{"formula": "Zr2TiWSi4", "sg": "Pm", "xc": "r2SCAN", "⟨d_NN⟩ (W site, 7-fold coordination) [angstrom]": 2.658}